First-principles data

Crystal	Space group	Case	Functional	Remark	Result
monoclinic MgCu7O8	Cm	-	r2SCAN meta-GGA	-	mean distance d_avg of the 4 nearest atoms from the Cu site 1.941 Å
Hf4FeZn3	P4/mmm	spins alternating (100) planes	DFT (PBEsol)	-	V/N 16.7 A^3/atom
CaMgGe2P4	I-4	-	WC	doubtful: it includes the strain energy of another functional's geometry	ΔEf -0.37 eV atom⁻¹
orthorhombic CaYPt2Ga	Imm2	-	r2SCAN-L	-	density of states N(E) averaged over approximately EF ± 0.2 eV 0.642 states/eV per atom